Relaxed structures from a DFT study of Sc on Si's site at the C core of the basal 90° Shockley partial in SiC (P63mc)

They can include metastable forms and reference structures, such as a clean host or a free molecule. Learned potentials proposed many of the starting structures, and made any amorphous part.

The defect in the dipole's cell (C448ScSi447, charge -1), relaxed in r2SCAN:
896
Lattice="19.5304 -20.1947 -1.4829 17.7455 20.1947 1.5496 0 0 12.3107" pbc="T T T"
C 6.989 -2.971 -0.086
Si 5.321 -2.25 -0.106
C 19.102 -17.97 -0.038
Si 20.901 -17.345 -0.037
C 20.983 -15.45 -0.012
C 15.689 -15.427 -0.017
Si 17.463 -14.803 -0.011
Si 22.776 -14.826 -0.003
C 17.501 -12.911 0.012
C 22.815 -12.919 0.024
Si 15.737 -12.279 0.013
Si 21.042 -12.286 0.021
C 10.43 -10.42 0.02
C 15.739 -10.402 0.032
C 21.053 -10.391 0.041
Si 13.965 -9.785 0.033
Si 19.273 -9.761 0.041
C 8.651 -7.953 0
Si 10.426 -7.356 0.032
C 31.812 -5.315 0.027
Si 6.941 -4.843 -0.045
Si 28.179 -4.574 0.037
C 33.733 -2.811 -0.011
C 28.169 -2.601 0.001
Si 31.967 -2.15 -0.025
Si 26.388 -12.309 0.05
C 26.399 -10.391 0.055
Si 24.619 -9.745 0.051
C 13.948 -7.913 0.054
C 19.253 -7.865 0.061
C 24.616 -7.828 0.067
C 29.973 -7.821 0.053
Si 15.699 -7.262 0.062
Si 21.023 -7.231 0.068
Si 26.399 -7.176 0.068
C 10.422 -5.516 0.058
C 15.653 -5.38 0.089
C 20.971 -5.339 0.09
C 26.384 -5.254 0.082
Si 12.143 -4.823 0.083
Si 17.396 -4.729 0.095
Si 22.738 -4.693 0.097
C 12.094 -2.938 0.143
C 17.295 -2.836 0.126
C 22.623 -2.799 0.128
Si 15.5 -2.219 0.139
Si 20.794 -2.188 0.123
Si 26.225 -2.075 0.134
C 20.575 -0.304 0.142
Si 18.766 0.322 0.133
Si 10.322 -2.398 0.162
C 15.254 -0.333 0.16
Si 13.417 0.273 0.2
Si 24.045 0.369 0.198
C 25.84 -0.221 0.302
C 9.886 -0.554 0.464
C 8.299 -0.548 1.1
C 29.621 -0.196 1.301
C 4.423 -2.874 1.443
Si 7.891 -2.389 1.43
Si 2.706 -2.213 1.446
C 2.922 -0.316 1.41
Si 4.752 0.295 1.364
Si 31.411 0.385 1.422
C 4.935 2.188 1.431
Si 6.779 2.774 1.443
Si 18.245 -17.334 1.504
C 23.655 -15.468 1.533
C 18.328 -15.442 1.525
Si 14.833 -14.779 1.526
Si 20.111 -14.812 1.531
C 14.858 -12.898 1.548
Si 13.092 -12.276 1.549
Si 7.772 -7.345 1.53
C 7.784 -5.49 1.511
C 30.998 -2.759 1.528
Si 34.667 -2.185 1.521
Si 29.208 -2.051 1.499
C 34.877 -0.292 1.485
Si 36.681 0.333 1.496
C 31.586 2.273 1.495
Si 33.36 2.88 1.509
Si 28.166 3.018 1.524
C 6.818 4.685 1.501
C 28.179 4.865 1.539
Si 29.948 5.448 1.536
Si 10.43 10.442 1.547
C 15.8 12.311 1.53
C 21.101 12.284 1.531
Si 17.586 12.932 1.525
Si 22.875 12.89 1.529
Si 12.242 12.976 1.529
C 17.643 14.825 1.502
C 22.91 14.765 1.505
Si 14.099 15.486 1.501
Si 19.436 15.453 1.496
C 19.549 17.35 1.463
Si 17.808 17.995 1.465
C 20.152 -12.913 1.555
C 25.487 -12.94 1.581
Si 18.384 -12.284 1.555
Si 23.712 -12.293 1.569
C 13.089 -10.413 1.566
C 18.39 -10.396 1.575
C 23.725 -10.387 1.585
Si 11.315 -9.81 1.562
Si 16.615 -9.767 1.575
Si 21.943 -9.754 1.584
Si 27.292 -9.744 1.597
C 11.307 -7.952 1.571
C 16.593 -7.88 1.597
C 21.93 -7.85 1.603
C 27.296 -7.815 1.603
Si 13.058 -7.301 1.59
Si 18.354 -7.244 1.604
Si 23.707 -7.209 1.609
Si 29.08 -7.168 1.591
C 13.027 -5.429 1.62
C 18.301 -5.358 1.628
C 23.667 -5.31 1.629
C 29.092 -5.234 1.577
Si 9.55 -4.907 1.591
Si 14.756 -4.754 1.63
Si 20.057 -4.714 1.634
Si 30.924 -4.659 1.563
Si 25.446 -4.645 1.633
C 21.248 2.229 1.649
C 26.43 2.387 1.638
Si 17.7 2.837 1.645
Si 22.986 2.876 1.647
C 12.238 4.678 1.61
C 17.615 4.727 1.615
C 22.921 4.759 1.611
Si 8.624 5.299 1.571
Si 14.02 5.333 1.608
Si 19.379 5.365 1.609
Si 24.663 5.43 1.595
C 8.634 7.231 1.562
C 13.993 7.243 1.581
C 19.34 7.258 1.584
C 24.643 7.299 1.575
C 29.954 7.315 1.557
Si 12.205 7.868 1.574
Si 17.559 7.88 1.58
Si 22.87 7.895 1.578
Si 28.18 7.92 1.559
C 12.207 9.783 1.553
C 17.551 9.772 1.557
C 22.857 9.766 1.56
Si 15.778 10.409 1.552
Si 21.091 10.398 1.554
Si 26.399 10.381 1.562
C 9.561 -3.076 1.675
C 14.662 -2.861 1.669
C 19.942 -2.821 1.661
C 25.352 -2.746 1.67
Si 12.874 -2.264 1.684
Si 18.134 -2.202 1.662
Si 23.488 -2.157 1.671
C 17.92 -0.316 1.675
C 23.218 -0.279 1.723
Si 16.102 0.309 1.688
Si 21.416 0.338 1.685
C 10.511 2.098 1.666
C 15.94 2.204 1.658
Si 12.304 2.771 1.657
C 12.575 -0.376 1.771
Si 10.699 0.194 1.903
Si 26.622 0.543 1.884
Si 7.49 0.207 2.744
Si 28.832 0.546 2.805
C 5.612 -0.357 2.873
C 19.101 -17.97 3.04
Si 20.901 -17.345 3.041
Si 6.938 -4.85 3.035
C 7.002 -2.977 2.979
Si 5.326 -2.253 2.965
C 32.235 -0.264 2.975
Si 2.067 0.322 2.956
Si 34.034 0.348 3.019
C 7.682 2.11 2.973
C 2.238 2.215 2.98
C 34.205 2.238 3.045
C 29.008 2.392 3.041
Si 4.055 2.828 2.976
Si 30.767 2.941 3.042
Si 5.929 5.336 3.039
C 14.974 14.842 3.043
C 20.288 14.807 3.04
Si 22.071 15.424 3.034
Si 16.778 15.466 3.037
C 16.89 17.363 3.009
C 20.983 -15.45 3.066
C 15.689 -15.428 3.061
Si 17.463 -14.803 3.067
Si 22.776 -14.826 3.075
C 17.5 -12.911 3.09
C 22.815 -12.92 3.102
Si 15.737 -12.279 3.09
Si 21.042 -12.286 3.099
Si 26.388 -12.31 3.127
C 10.429 -10.423 3.096
C 15.738 -10.402 3.109
C 21.053 -10.391 3.119
C 26.399 -10.392 3.132
Si 13.965 -9.783 3.108
Si 19.273 -9.761 3.119
Si 24.619 -9.746 3.129
C 8.65 -7.954 3.076
C 13.947 -7.907 3.126
C 19.254 -7.866 3.139
C 24.616 -7.829 3.144
C 29.973 -7.822 3.131
Si 10.425 -7.358 3.107
Si 15.699 -7.261 3.137
Si 21.024 -7.231 3.146
Si 26.399 -7.176 3.146
C 10.417 -5.513 3.128
C 31.812 -5.315 3.104
Si 28.179 -4.574 3.115
C 33.734 -2.811 3.067
C 28.169 -2.601 3.079
Si 31.967 -2.15 3.053
C 9.525 4.634 3.127
C 25.545 4.829 3.135
C 30.812 4.813 3.07
Si 11.319 5.299 3.139
Si 16.709 5.353 3.148
Si 22.03 5.381 3.146
Si 27.3 5.464 3.089
C 11.31 7.225 3.115
C 16.671 7.253 3.122
C 21.996 7.266 3.12
C 27.295 7.322 3.096
Si 9.531 7.871 3.1
Si 14.885 7.874 3.117
Si 20.22 7.884 3.118
Si 25.52 7.912 3.11
C 9.538 9.794 3.087
C 14.883 9.774 3.095
C 20.208 9.767 3.097
C 25.512 9.771 3.102
Si 13.106 10.419 3.089
Si 18.439 10.404 3.092
Si 23.74 10.388 3.095
C 13.127 12.331 3.07
C 18.458 12.3 3.068
C 23.742 12.26 3.074
Si 14.92 12.946 3.065
Si 20.236 12.919 3.065
C 15.651 -5.379 3.164
C 20.972 -5.34 3.168
C 26.384 -5.255 3.16
Si 12.142 -4.821 3.159
Si 17.396 -4.729 3.17
Si 22.739 -4.693 3.175
C 12.089 -2.935 3.211
C 17.285 -2.836 3.197
C 22.625 -2.799 3.206
Si 10.322 -2.402 3.218
Si 15.485 -2.221 3.207
Si 20.798 -2.187 3.2
Si 26.225 -2.075 3.212
C 15.254 -0.333 3.236
C 20.576 -0.304 3.22
Si 18.767 0.323 3.212
C 13.245 2.172 3.209
C 18.605 2.216 3.188
C 23.866 2.259 3.192
Si 9.543 2.696 3.152
Si 15.017 2.818 3.191
Si 20.356 2.851 3.183
Si 25.569 2.969 3.175
C 14.935 4.712 3.154
C 20.276 4.737 3.153
Si 13.423 0.277 3.284
Si 24.045 0.369 3.275
C 25.84 -0.221 3.38
C 9.894 -0.566 3.538
C 8.303 -0.558 4.177
C 29.62 -0.196 4.379
Si 4.754 0.295 4.438
C 4.417 -2.875 4.51
Si 7.885 -2.397 4.503
Si 2.702 -2.213 4.519
C 2.922 -0.317 4.484
Si 31.411 0.385 4.5
C 4.935 2.187 4.506
Si 6.777 2.769 4.52
C 19.542 17.349 4.54
Si 17.804 17.996 4.543
C 18 19.892 4.518
Si 18.245 -17.334 4.582
C 23.656 -15.468 4.61
C 18.328 -15.443 4.603
Si 14.833 -14.78 4.603
Si 20.111 -14.813 4.609
C 14.858 -12.899 4.625
C 20.152 -12.914 4.633
Si 13.092 -12.277 4.626
Si 18.384 -12.284 4.633
Si 23.713 -12.294 4.647
C 13.091 -10.415 4.642
Si 11.316 -9.814 4.637
C 11.308 -7.959 4.642
Si 7.77 -7.351 4.61
C 7.78 -5.497 4.589
Si 30.924 -4.659 4.64
C 30.998 -2.759 4.606
Si 34.667 -2.186 4.6
Si 29.208 -2.051 4.577
C 34.876 -0.292 4.563
Si 36.68 0.333 4.574
C 31.586 2.273 4.573
Si 33.36 2.88 4.586
Si 28.165 3.018 4.601
C 6.818 4.681 4.576
C 28.178 4.865 4.616
Si 8.625 5.294 4.645
Si 29.948 5.447 4.614
C 8.635 7.227 4.637
C 29.954 7.314 4.634
Si 28.18 7.917 4.637
C 12.207 9.782 4.631
C 17.551 9.771 4.634
C 22.857 9.765 4.637
Si 10.43 10.442 4.624
Si 15.777 10.408 4.629
Si 21.09 10.397 4.631
Si 26.399 10.379 4.639
C 15.8 12.31 4.607
C 21.1 12.283 4.608
Si 17.585 12.932 4.603
Si 22.874 12.889 4.608
Si 12.242 12.976 4.607
C 17.642 14.824 4.579
C 22.908 14.764 4.582
Si 14.099 15.486 4.579
Si 19.433 15.452 4.573
C 25.488 -12.941 4.658
C 18.39 -10.396 4.653
C 23.726 -10.387 4.663
Si 16.615 -9.767 4.653
Si 21.943 -9.754 4.662
Si 27.292 -9.744 4.675
C 16.593 -7.88 4.672
C 21.93 -7.851 4.681
C 27.296 -7.816 4.681
Si 13.057 -7.303 4.665
Si 18.354 -7.244 4.68
Si 23.707 -7.209 4.687
Si 29.08 -7.168 4.669
C 13.025 -5.431 4.692
C 18.301 -5.358 4.704
C 23.667 -5.31 4.708
C 29.092 -5.234 4.655
Si 9.547 -4.92 4.667
Si 14.755 -4.756 4.706
Si 20.057 -4.714 4.711
Si 25.446 -4.645 4.71
C 9.555 -3.09 4.697
C 14.659 -2.862 4.739
C 19.942 -2.821 4.734
C 25.352 -2.746 4.748
Si 18.134 -2.202 4.734
Si 23.488 -2.157 4.749
C 10.507 2.089 4.738
C 15.937 2.203 4.734
C 21.248 2.229 4.727
C 26.43 2.387 4.716
Si 12.301 2.767 4.735
Si 17.699 2.836 4.723
Si 22.986 2.876 4.725
C 12.236 4.674 4.689
C 17.614 4.726 4.692
C 22.921 4.759 4.688
Si 14.019 5.331 4.686
Si 19.378 5.365 4.687
Si 24.663 5.43 4.673
C 13.992 7.241 4.66
C 19.339 7.257 4.661
C 24.643 7.298 4.652
Si 12.204 7.867 4.651
Si 17.559 7.879 4.657
Si 22.87 7.894 4.655
Si 12.869 -2.267 4.763
C 17.919 -0.316 4.752
C 23.218 -0.279 4.801
Si 16.1 0.309 4.767
Si 21.416 0.338 4.763
C 12.573 -0.38 4.851
Si 10.699 0.182 4.985
Si 26.622 0.543 4.961
Si 7.486 0.203 5.825
C 5.607 -0.357 5.948
Si 28.832 0.546 5.882
C 6.97 -2.982 6.033
Si 5.312 -2.252 6.033
Si 2.068 0.321 6.032
C 7.683 2.109 6.05
C 19.102 -17.97 6.118
Si 20.901 -17.346 6.118
C 20.983 -15.451 6.144
C 15.689 -15.427 6.139
Si 17.463 -14.803 6.145
Si 6.932 -4.855 6.113
C 33.734 -2.811 6.145
Si 31.967 -2.15 6.13
C 32.236 -0.264 6.053
Si 34.034 0.348 6.097
C 2.238 2.214 6.057
C 34.205 2.238 6.123
C 29.008 2.392 6.118
Si 4.056 2.827 6.054
Si 30.767 2.941 6.12
C 30.812 4.813 6.147
Si 5.93 5.335 6.116
C 13.127 12.331 6.148
C 18.457 12.299 6.145
Si 14.921 12.945 6.142
Si 20.235 12.918 6.142
C 14.975 14.842 6.121
C 20.285 14.806 6.116
Si 22.068 15.423 6.111
Si 16.778 15.465 6.115
C 16.891 17.363 6.088
Si 22.777 -14.826 6.153
C 17.501 -12.911 6.167
C 22.815 -12.92 6.18
Si 15.737 -12.279 6.168
Si 21.042 -12.287 6.177
Si 26.389 -12.311 6.205
C 10.43 -10.422 6.175
C 15.739 -10.402 6.187
C 21.053 -10.391 6.196
C 26.399 -10.392 6.21
Si 13.965 -9.786 6.184
Si 19.273 -9.761 6.196
Si 24.62 -9.746 6.207
C 8.648 -7.962 6.153
C 13.947 -7.913 6.199
C 19.253 -7.865 6.217
C 24.616 -7.829 6.222
C 29.973 -7.822 6.209
Si 10.426 -7.373 6.179
Si 15.698 -7.262 6.213
Si 21.023 -7.231 6.223
Si 26.399 -7.176 6.224
C 10.422 -5.54 6.191
C 15.653 -5.381 6.238
C 20.971 -5.339 6.245
C 26.384 -5.255 6.238
C 31.812 -5.316 6.182
Si 12.139 -4.833 6.237
Si 17.396 -4.729 6.245
Si 28.179 -4.574 6.192
C 28.169 -2.601 6.157
Si 9.543 2.705 6.224
C 9.525 4.638 6.2
C 14.934 4.71 6.232
C 20.275 4.737 6.23
C 25.545 4.829 6.213
Si 11.32 5.3 6.217
Si 16.708 5.352 6.226
Si 22.03 5.38 6.223
Si 27.3 5.464 6.167
C 11.311 7.226 6.192
C 16.671 7.252 6.2
C 21.996 7.265 6.197
C 27.295 7.322 6.175
Si 9.531 7.869 6.177
Si 14.885 7.874 6.195
Si 20.22 7.883 6.196
Si 25.52 7.91 6.187
C 9.537 9.793 6.164
C 14.883 9.774 6.172
C 20.208 9.766 6.174
C 25.511 9.768 6.178
Si 13.106 10.419 6.166
Si 18.439 10.404 6.169
Si 23.739 10.385 6.173
C 23.74 12.257 6.152
Si 22.738 -4.693 6.253
C 12.086 -2.946 6.284
C 17.294 -2.836 6.266
C 22.623 -2.799 6.283
Si 10.304 -2.432 6.268
Si 15.499 -2.219 6.273
Si 20.794 -2.188 6.278
Si 26.225 -2.075 6.289
C 15.249 -0.334 6.315
C 20.575 -0.304 6.298
Si 18.766 0.322 6.289
C 13.242 2.168 6.288
C 18.604 2.215 6.266
C 23.866 2.259 6.27
Si 15.015 2.814 6.269
Si 20.355 2.85 6.261
Si 25.569 2.969 6.253
Si 13.407 0.268 6.373
Si 24.045 0.369 6.353
C 25.84 -0.221 6.458
C 9.882 -0.584 6.632
C 8.288 -0.572 7.255
C 29.62 -0.196 7.457
Si 4.752 0.292 7.516
C 9.457 -3.189 7.615
C 4.431 -2.876 7.595
Si 7.869 -2.418 7.552
Si 2.711 -2.214 7.601
C 2.922 -0.317 7.561
C 34.877 -0.292 7.641
Si 31.411 0.385 7.578
C 4.936 2.186 7.584
Si 6.779 2.771 7.599
C 19.549 17.349 7.619
Si 17.808 17.995 7.621
C 18.001 19.891 7.595
Si 18.245 -17.334 7.659
C 23.656 -15.469 7.688
C 18.328 -15.443 7.681
Si 14.833 -14.779 7.681
Si 20.111 -14.813 7.686
C 14.858 -12.898 7.703
C 20.152 -12.913 7.711
C 25.488 -12.941 7.736
Si 13.092 -12.275 7.704
Si 18.384 -12.284 7.71
Si 23.713 -12.294 7.724
C 13.09 -10.412 7.72
C 18.39 -10.396 7.73
C 23.726 -10.387 7.741
Si 11.314 -9.809 7.719
Si 16.614 -9.767 7.731
Si 21.943 -9.754 7.74
C 11.304 -7.952 7.727
Si 7.761 -7.363 7.687
Si 13.059 -7.309 7.739
Si 29.08 -7.168 7.746
C 7.763 -5.524 7.665
C 29.093 -5.234 7.733
Si 9.53 -4.948 7.716
Si 30.924 -4.659 7.718
C 30.998 -2.759 7.683
Si 34.668 -2.186 7.677
Si 29.208 -2.051 7.655
Si 36.681 0.333 7.652
C 31.586 2.273 7.651
Si 33.36 2.88 7.664
Si 28.165 3.018 7.679
C 6.819 4.683 7.653
C 28.179 4.865 7.694
Si 8.628 5.292 7.725
Si 29.948 5.448 7.692
C 8.636 7.226 7.715
C 13.993 7.244 7.737
C 19.34 7.257 7.739
C 24.643 7.298 7.731
C 29.955 7.315 7.712
Si 12.205 7.868 7.729
Si 17.559 7.879 7.735
Si 22.869 7.892 7.732
Si 28.18 7.918 7.715
C 12.207 9.782 7.708
C 17.551 9.771 7.712
C 22.856 9.762 7.714
Si 10.43 10.442 7.702
Si 15.778 10.409 7.707
Si 21.089 10.396 7.709
Si 26.398 10.375 7.716
C 15.8 12.311 7.684
C 21.098 12.281 7.685
Si 17.585 12.932 7.68
Si 22.871 12.885 7.685
Si 12.243 12.976 7.684
C 17.643 14.824 7.657
C 22.903 14.759 7.657
Si 14.099 15.486 7.656
Si 19.435 15.452 7.651
Si 27.292 -9.744 7.752
C 16.59 -7.878 7.751
C 21.929 -7.85 7.759
C 27.296 -7.815 7.759
Si 18.352 -7.243 7.758
Si 23.707 -7.209 7.764
C 13.033 -5.45 7.759
C 18.298 -5.357 7.782
C 23.667 -5.31 7.785
Si 14.756 -4.756 7.78
Si 20.055 -4.714 7.789
Si 25.445 -4.645 7.788
C 14.692 -2.861 7.796
C 19.938 -2.822 7.814
C 25.352 -2.746 7.826
Si 12.899 -2.292 7.841
Si 18.128 -2.203 7.813
Si 23.487 -2.157 7.827
C 17.918 -0.317 7.829
Si 16.098 0.305 7.845
Si 21.416 0.337 7.84
C 10.509 2.122 7.801
C 15.936 2.201 7.812
C 21.248 2.229 7.804
C 26.43 2.387 7.794
Si 12.302 2.777 7.81
Si 17.697 2.835 7.8
Si 22.985 2.876 7.802
C 12.239 4.682 7.766
C 17.614 4.726 7.77
C 22.921 4.759 7.766
Si 14.021 5.335 7.764
Si 19.378 5.364 7.764
Si 24.663 5.429 7.751
C 12.542 -0.391 7.945
C 23.218 -0.279 7.878
Si 26.622 0.543 8.039
Si 10.635 0.236 8.081
Si 7.478 0.213 8.906
C 5.603 -0.359 9.024
Si 28.832 0.546 8.96
C 7.017 -2.98 9.139
Si 5.338 -2.254 9.122
C 32.236 -0.264 9.13
Si 2.07 0.321 9.11
C 7.683 2.117 9.127
C 2.239 2.214 9.135
Si 4.057 2.827 9.132
C 19.102 -17.97 9.195
Si 20.902 -17.346 9.196
C 20.983 -15.451 9.222
C 15.689 -15.427 9.216
Si 17.463 -14.803 9.223
Si 22.777 -14.826 9.23
C 17.5 -12.91 9.245
Si 15.737 -12.279 9.245
C 8.651 -7.955 9.232
Si 6.944 -4.854 9.191
C 33.734 -2.811 9.222
C 28.169 -2.601 9.234
Si 31.967 -2.15 9.208
Si 34.035 0.348 9.174
C 34.205 2.238 9.201
C 29.008 2.392 9.196
Si 30.767 2.941 9.198
C 30.812 4.813 9.225
Si 5.931 5.335 9.193
Si 27.3 5.464 9.244
C 9.537 9.794 9.241
C 14.883 9.776 9.249
Si 13.106 10.419 9.244
Si 18.439 10.404 9.247
C 23.733 12.248 9.229
C 13.127 12.331 9.226
C 18.457 12.299 9.223
Si 14.921 12.946 9.22
Si 20.236 12.919 9.22
C 14.975 14.842 9.199
C 20.288 14.807 9.195
Si 22.072 15.422 9.19
Si 16.779 15.465 9.193
C 16.892 17.363 9.166
C 22.815 -12.92 9.257
Si 21.042 -12.286 9.254
Si 26.389 -12.31 9.282
C 10.43 -10.422 9.253
C 15.738 -10.401 9.265
C 21.053 -10.391 9.274
C 26.399 -10.392 9.287
Si 13.964 -9.783 9.264
Si 19.273 -9.761 9.274
Si 24.619 -9.746 9.284
C 13.945 -7.909 9.282
C 19.252 -7.865 9.294
C 24.616 -7.829 9.3
C 29.973 -7.821 9.286
Si 10.423 -7.343 9.265
Si 15.696 -7.26 9.293
Si 21.022 -7.231 9.301
Si 26.399 -7.176 9.301
C 10.419 -5.491 9.281
C 15.648 -5.378 9.319
C 20.97 -5.339 9.323
C 26.384 -5.255 9.315
C 31.812 -5.315 9.26
Si 12.178 -4.838 9.315
Si 17.392 -4.728 9.326
Si 22.738 -4.693 9.33
Si 28.179 -4.574 9.27
Sc 10.358 -2.309 9.288
C 18.604 2.214 9.343
C 23.866 2.259 9.348
Si 9.55 2.69 9.316
Si 15.014 2.817 9.346
Si 20.355 2.85 9.338
Si 25.569 2.969 9.331
C 9.528 4.637 9.283
C 14.936 4.713 9.309
C 20.275 4.736 9.308
C 25.545 4.829 9.29
Si 11.321 5.304 9.296
Si 16.709 5.353 9.303
Si 22.03 5.38 9.301
C 11.311 7.229 9.27
C 16.672 7.253 9.277
C 21.996 7.266 9.276
C 27.295 7.322 9.252
Si 9.531 7.87 9.255
Si 14.887 7.876 9.272
Si 20.22 7.883 9.274
Si 25.52 7.911 9.266
C 20.208 9.766 9.252
C 25.511 9.769 9.258
Si 23.736 10.381 9.251
C 12.301 -3.036 9.371
C 17.285 -2.836 9.352
C 22.622 -2.799 9.361
Si 15.483 -2.226 9.362
Si 20.794 -2.188 9.355
Si 26.224 -2.075 9.367
C 15.248 -0.337 9.391
C 20.575 -0.304 9.375
Si 13.409 0.273 9.442
Si 18.766 0.321 9.366
Si 24.045 0.369 9.431
C 13.24 2.175 9.365
C 25.84 -0.221 9.535
C 9.771 -0.285 9.727
C 8.266 -0.521 10.353
C 29.621 -0.196 10.534
C 2.923 -0.317 10.641
Si 4.754 0.292 10.594
Si 18.245 -17.334 10.737
C 7.786 -5.494 10.745
C 4.432 -2.874 10.673
Si 7.9 -2.382 10.681
Si 2.711 -2.213 10.677
Si 29.208 -2.051 10.732
C 34.877 -0.292 10.718
Si 36.682 0.333 10.73
Si 31.411 0.385 10.655
C 4.936 2.186 10.663
C 31.586 2.273 10.729
Si 6.78 2.772 10.675
Si 33.36 2.88 10.742
C 6.819 4.684 10.732
C 17.643 14.825 10.735
C 22.909 14.764 10.738
Si 14.099 15.486 10.734
Si 19.436 15.452 10.729
C 19.549 17.349 10.697
Si 17.809 17.995 10.699
C 18.002 19.892 10.673
C 23.656 -15.468 10.765
C 18.328 -15.442 10.758
Si 14.833 -14.779 10.759
Si 20.111 -14.812 10.764
C 14.858 -12.898 10.781
C 20.152 -12.913 10.788
C 25.488 -12.94 10.814
Si 13.091 -12.274 10.782
Si 18.384 -12.284 10.788
Si 23.713 -12.293 10.802
C 13.089 -10.411 10.799
C 18.39 -10.396 10.808
C 23.725 -10.387 10.818
Si 11.313 -9.807 10.794
Si 16.614 -9.767 10.808
Si 21.942 -9.754 10.817
Si 27.291 -9.744 10.83
C 11.304 -7.949 10.803
C 16.591 -7.878 10.829
C 21.929 -7.85 10.836
C 27.296 -7.815 10.836
Si 7.773 -7.344 10.764
Si 13.059 -7.308 10.829
Si 18.352 -7.243 10.836
Si 23.707 -7.209 10.842
Si 29.08 -7.168 10.824
C 29.092 -5.234 10.81
Si 9.553 -4.89 10.837
Si 30.924 -4.659 10.796
C 30.998 -2.759 10.761
Si 34.668 -2.185 10.755
Si 28.166 3.018 10.757
C 12.247 4.695 10.844
C 17.615 4.726 10.848
C 22.921 4.759 10.844
C 28.179 4.865 10.772
Si 8.627 5.295 10.801
Si 14.025 5.341 10.841
Si 19.378 5.364 10.842
Si 24.663 5.43 10.828
Si 29.948 5.448 10.77
C 8.636 7.229 10.793
C 13.996 7.248 10.815
C 19.34 7.257 10.817
C 24.643 7.298 10.809
C 29.955 7.315 10.79
Si 12.206 7.869 10.807
Si 17.559 7.88 10.813
Si 22.869 7.893 10.812
Si 28.18 7.919 10.793
C 12.208 9.783 10.786
C 17.551 9.772 10.79
C 22.856 9.763 10.794
Si 10.43 10.442 10.779
Si 15.778 10.409 10.785
Si 21.09 10.397 10.787
Si 26.4 10.38 10.795
C 15.8 12.311 10.763
C 21.1 12.283 10.764
Si 17.586 12.932 10.758
Si 22.874 12.888 10.763
Si 12.243 12.976 10.762
C 13.032 -5.451 10.865
C 18.298 -5.357 10.86
C 23.666 -5.31 10.863
Si 14.755 -4.754 10.867
Si 20.055 -4.714 10.867
Si 25.445 -4.645 10.866
C 14.691 -2.861 10.922
C 19.939 -2.821 10.892
C 25.352 -2.746 10.903
Si 12.893 -2.289 10.917
Si 18.128 -2.203 10.893
Si 23.487 -2.157 10.904
C 17.918 -0.317 10.907
Si 16.099 0.305 10.92
Si 21.416 0.337 10.918
C 10.537 2.159 10.928
C 15.937 2.202 10.889
C 21.248 2.229 10.882
C 26.43 2.387 10.872
Si 12.313 2.795 10.899
Si 17.698 2.836 10.877
Si 22.985 2.876 10.88
C 9.52 -3.101 11.013
C 12.559 -0.386 10.998
C 23.218 -0.279 10.956
Si 26.622 0.543 11.117
Si 10.686 0.25 11.152
Si 7.468 0.218 11.98
Si 28.832 0.546 12.038
C 5.601 -0.355 12.112
C 32.236 -0.264 12.208
Si 2.07 0.321 12.189
C 7.685 2.122 12.209
C 2.239 2.214 12.213
Si 4.056 2.827 12.209
C 16.892 17.363 12.243
Si 34.034 0.348 12.252
C 34.205 2.238 12.278
C 29.008 2.392 12.274
Si 30.767 2.941 12.275
C 30.812 4.813 12.303
Si 5.931 5.336 12.271
Si 27.3 5.464 12.322
C 11.311 7.23 12.348
C 27.295 7.323 12.33
Si 9.53 7.871 12.333
Si 25.52 7.912 12.343
C 9.537 9.795 12.319
C 14.883 9.776 12.328
C 20.208 9.767 12.33
C 25.512 9.77 12.335
Si 13.106 10.419 12.322
Si 18.439 10.404 12.325
Si 23.74 10.387 12.328
C 13.127 12.331 12.304
C 18.458 12.3 12.301
C 23.742 12.259 12.307
Si 14.921 12.946 12.298
Si 20.236 12.92 12.298
C 14.975 14.842 12.276
C 20.289 14.808 12.273
Si 22.073 15.424 12.267
Si 16.779 15.466 12.27
C 13.25 2.173 12.443
C 18.604 2.215 12.421
C 23.866 2.259 12.425
Si 9.548 2.72 12.395
Si 15.02 2.817 12.424
Si 20.355 2.85 12.416
Si 25.569 2.969 12.408
C 9.524 4.651 12.365
C 14.937 4.713 12.387
C 20.275 4.737 12.386
C 25.545 4.829 12.368
Si 11.321 5.306 12.372
Si 16.71 5.354 12.382
Si 22.03 5.381 12.379
C 16.672 7.253 12.355
C 21.996 7.266 12.354
Si 14.886 7.876 12.351
Si 20.22 7.883 12.352
C 18.002 19.892 13.751
